{"formula": "gaseous pivalic acid (tBuCOOH)", "case": "C atom (bonded to 4 C), isolated molecular species", "xc": "r2SCAN ΔSCF on r2SCAN+rVV10 geometries", "core-level C 1s binding energy (from the vacuum level, calibrated to one measured line) [eV]": 291.30, "core-level C 1s binding-energy shift (relative to C bonded to 4 H in gaseous CH4) [eV]": 0.46, "initial-state part of the C 1s shift (relative to C bonded to 4 H in gaseous CH4) [eV]": 1.53, "final-state (screening) part of the C 1s shift (relative to C bonded to 4 H in gaseous CH4) [eV]": -1.07}
{"formula": "pristine CoSi2(111) terminated by a complete Si–Co–Si triple layer", "case": "C atom (in C2H6N; bonded to 3 H and N; one of 2 alike) of reacted Sn(NMe2)4 (split into C6H18N3Sn (on Co and Si) and C2H6N (on Si)), adsorption density 0.91 nm⁻²", "xc": "r2SCAN ΔSCF on r2SCAN+rVV10 geometries", "remark": "its lab check passed, but had no case like this; other products may be lower", "core-level C 1s binding energy (from the Fermi level, calibrated to one measured line) [eV]": 285.30}
{"formula": "gaseous trifluoroacetic acid (CF3COOH)", "case": "C atom (bonded to 3 F and C), isolated molecular species", "xc": "PBEsol ΔSCF on r2SCAN+rVV10 geometries", "core-level C 1s binding energy (from the vacuum level, calibrated to one measured line) [eV]": 298.92, "core-level C 1s binding-energy shift (relative to C bonded to 4 H in gaseous CH4) [eV]": 8.08}
{"formula": "gaseous 4-methylamino-3-penten-2-one (Hacnac)", "case": "C atom (bonded to N and 2 C), isolated molecular species", "xc": "PBEsol ΔSCF on r2SCAN+rVV10 geometries", "core-level C 1s binding energy (from the vacuum level, calibrated to one measured line) [eV]": 291.78, "core-level C 1s binding-energy shift (relative to C bonded to 4 H in gaseous CH4) [eV]": 0.94}
{"formula": "α-cristobalite SiO2(101) with 4.9 single silanols per nm²", "case": "C atom (in C12H29HfN3; bonded to 3 H and C; one of 6 alike) of the adsorbed product of the step O-Hf(NEt2)3* + H → O-Hf(NEt2)2(NEtCHMe)* + H2 (earlier: Hf(NEt2)4 binds at O-H and loses NEt2 as HNEt2), coverage 0.61 per nm²", "xc": "HSE06 ΔSCF on r2SCAN+rVV10 geometries", "remark": "its lab check passed, but had no case like this; the product may have lower forms", "core-level C 1s binding energy (from the vacuum level of the adsorbate-free surface, calibrated to one measured line) [eV]": 289.93}
{"formula": "gaseous (bis(trimethylsilyl)amido)diethylindium (InEt2(hmds))", "case": "C atom (bonded to 3 H and Si; C-Si 1.89 Å; one of 2 alike), isolated molecular species", "xc": "RPBE ΔSCF on r2SCAN+rVV10 geometries", "remark": "its lab check passed, but lacked some of these elements", "core-level C 1s binding energy (from the vacuum level, calibrated to one measured line) [eV]": 289.60, "core-level C 1s binding-energy shift (relative to C bonded to 4 H in gaseous CH4) [eV]": -1.24}
{"formula": "hydroxyl-covered monoclinic HfO2(-111) with OH densities of 2.3 nm⁻² (terminal) and 2.3 nm⁻² (bridging)", "case": "C atom (in C9H17HfN2O3; bonded to 3 H and N; one of 4 alike) of the adsorbed product of the step O-Hf(C5H5)(NMe2)2* + O3 → O-Hf(NMe2)2(C5H5O3)* (earlier: HfCp(NMe2)3 binds at O-H and loses NMe2 as HNMe2), adsorption density 0.76 nm⁻²", "xc": "r2SCAN ΔSCF on r2SCAN+rVV10 geometries", "remark": "its lab check passed, but had no case like this; the product may have lower forms", "core-level C 1s binding energy (from the vacuum level of the adsorbate-free surface, calibrated to one measured line) [eV]": 290.06}
{"formula": "hydroxylated cubic bixbyite In2O3(111) (3.4 bridging OH/nm²)", "case": "C atom (in C9H24HfN3; bonded to 2 H, N and C; one of 3 alike) of the adsorbed product of the step O-H* + Hf(NEtMe)4 → O-Hf(NEtMe)3* + HNEtMe, adsorption density 0.56 nm⁻²", "xc": "PBEsol ΔSCF on r2SCAN+rVV10 geometries", "remark": "its lab check passed, but had no case like this; the product may have lower forms", "core-level C 1s binding energy (from the vacuum level of the adsorbate-free surface, calibrated to one measured line) [eV]": 289.49}
{"formula": "(2×2)-O_hcp/Ru(0001) at θ_O = 0.25", "case": "C atom (bonded to 2 H, C and Al; one of 3 alike) of intact adsorbed AlEt3, adsorption density 0.99 nm⁻²", "xc": "PBEsol ΔSCF on r2SCAN+rVV10 geometries", "remark": "its lab check passed, but had no case like this", "core-level C 1s binding energy (from the Fermi level, calibrated to one measured line) [eV]": 282.94}
{"formula": "p(2×1)-O/Mo(110) (0.5 ML, threefold hollow)", "case": "C atom (bonded to O and Ru, and to 2 Mo of the surface) of intact adsorbed RuCpEt(CO)2, adsorption density 0.89 nm⁻²", "xc": "PBEsol ΔSCF on r2SCAN+rVV10 geometries", "remark": "its lab check passed, but had no case like this", "core-level C 1s binding energy (from the Fermi level, calibrated to one measured line) [eV]": 285.59}
{"formula": "bare α-Al2O3 (0001) substrate", "case": "C atom (bonded to 3 H and Si; one of 3 alike) of intact adsorbed SiMe3(NMe2), adsorption density 0.73 nm⁻²", "xc": "PBEsol ΔSCF on r2SCAN+rVV10 geometries", "remark": "its lab check passed, but had no case like this", "core-level C 1s binding energy (from the vacuum level of the adsorbate-free surface, calibrated to one measured line) [eV]": 289.45}
{"formula": "β-Si3N4(0001) with 6.0 F and 6.0 NH per nm²", "case": "C atom (in C2H6Al; bonded to 3 H and Al; one of 2 alike) of reacted AlMe3 (split into C2H6AlF (with F from the slab, with no bond to the surface) and CH3 (on Si)), adsorption density 0.67 nm⁻²", "xc": "PBEsol ΔSCF on r2SCAN+rVV10 geometries", "remark": "its lab check passed, but had no case like this; other products may be lower", "core-level C 1s binding energy (from the vacuum level of the adsorbate-free surface, calibrated to one measured line) [eV]": 289.35}
{"formula": "Si(100)-(2×1), with one Cl on each dimer atom", "case": "C atom (in C3H6O2; bonded to 2 H and 2 C) of reacted EtCOOH (inserted into a surface Si-Si bond), coverage 0.85 per nm²", "xc": "PBEsol ΔSCF on r2SCAN+rVV10 geometries", "remark": "other products may be lower", "core-level C 1s binding energy (from the vacuum level of the adsorbate-free surface, calibrated to one measured line) [eV]": 290.19}
{"formula": "bare W(110)", "case": "C atom (bonded to O, and to 4 W of the surface) of intact adsorbed CO, coverage 0.88 per nm²", "xc": "r2SCAN ΔSCF on r2SCAN+rVV10 geometries", "remark": "its lab check passed, but had no case like this", "core-level C 1s binding energy (from the Fermi level, calibrated to one measured line) [eV]": 284.69}
{"formula": "0.25 ML O(fcc)/Ir(111)-(2×2)", "case": "C atom (bonded to 3 C and Ir) of intact adsorbed (1,3-cyclohexadiene)(methylcyclopentadienyl)iridium, adsorption density 0.98 nm⁻²", "xc": "RPBE ΔSCF on r2SCAN+rVV10 geometries", "remark": "its lab check passed, but had no case like this", "core-level C 1s binding energy (from the Fermi level, calibrated to one measured line) [eV]": 285.32}
{"formula": "bare, unpassivated (110) RuAl", "case": "C atom (in C8H10O2Ru; bonded to O and Ru, and to 2 Ru and Al of the surface; one of 2 alike) of reacted tricarbonyl(2,3-dimethylbutadiene)ruthenium (split into C8H10O2Ru (on Al and Ru) and CO (on Ru)), adsorption density 1.00 nm⁻²", "xc": "PBEsol ΔSCF on r2SCAN+rVV10 geometries", "remark": "its lab check passed, but had no case like this; other products may be lower", "core-level C 1s binding energy (from the Fermi level, calibrated to one measured line) [eV]": 285.40}
{"formula": "gaseous dicobalt hexacarbonyl tert-butylacetylene (CCTBA)", "case": "C atom (bonded to 3 H and C; one of 3 alike), isolated molecular species", "xc": "r2SCAN ΔSCF on r2SCAN+rVV10 geometries", "core-level C 1s binding energy (from the vacuum level, calibrated to one measured line) [eV]": 290.51, "core-level C 1s binding-energy shift (relative to C bonded to 4 H in gaseous CH4) [eV]": -0.33, "initial-state part of the C 1s shift (relative to C bonded to 4 H in gaseous CH4) [eV]": 0.73, "final-state (screening) part of the C 1s shift (relative to C bonded to 4 H in gaseous CH4) [eV]": -1.06}
{"formula": "Ge(100)-(2×1), with one H on each dimer atom", "case": "C atom (in C9H24HfN3; bonded to 3 H and C; one of 3 alike) of the adsorbed product of the step Ge-H* + Hf(NEtMe)4 → Ge-Hf(NEtMe)3* + HNEtMe, coverage 0.78 per nm²", "xc": "HSE06 ΔSCF on r2SCAN+rVV10 geometries", "remark": "its lab check passed, but had no case like this; the product may have lower forms", "core-level C 1s binding energy (from the vacuum level of the adsorbate-free surface, calibrated to one measured line) [eV]": 289.94}
{"formula": "bare, unpassivated (10-10) AlN", "case": "C atom (bonded to 3 H and N; C-N 1.45 Å; one of 2 alike) of intact adsorbed SiH(NMe2)3, adsorption density 1.08 nm⁻²", "xc": "PBEsol ΔSCF on r2SCAN+rVV10 geometries", "remark": "its lab check passed, but had no case like this; at best metastable, as a reacted form is lower", "core-level C 1s binding energy (from the vacuum level of the adsorbate-free surface, calibrated to one measured line) [eV]": 292.33}
{"formula": "MgO with a hydroxylated (111) face carrying bridging OH at an areal density of 13.1 nm⁻²", "case": "C atom (bonded to 3 H and Al; one of 3 alike) of intact adsorbed AlMe3, adsorption density 1.09 nm⁻²", "xc": "PBEsol ΔSCF on r2SCAN+rVV10 geometries", "remark": "its lab check passed, but had no case like this", "core-level C 1s binding energy (from the vacuum level of the adsorbate-free surface, calibrated to one measured line) [eV]": 286.48}
{"formula": "clean NiSi(010) surface (indexed in Pnma with b as the shortest axis)", "case": "C atom (in CH3S; bonded to 3 H and S) of reacted MeSH (split into CH3S (on Si) and H (on Si)), adsorption density 0.89 nm⁻²", "xc": "PBEsol ΔSCF on r2SCAN+rVV10 geometries", "remark": "its lab check passed, but had no case like this; the thin slab distorts; the surface is metastable, as it has a lower form; other products may be lower", "core-level C 1s binding energy (from the Fermi level, calibrated to one measured line) [eV]": 284.87}
{"formula": "clean hexagonal La2O3(0001)", "case": "C atom (in C2H6N; bonded to 3 H and N, and to La of the surface) of the adsorbed product of the step SiMe3(NMe2) → SiMe3* + NMe2*, adsorption density 0.83 nm⁻²", "xc": "r2SCAN ΔSCF on r2SCAN+rVV10 geometries", "remark": "its lab check passed, but had no case like this; the product may have lower forms; a little less sure, as it converged slowly", "core-level C 1s binding energy (from the vacuum level of the adsorbate-free surface, calibrated to one measured line) [eV]": 290.29}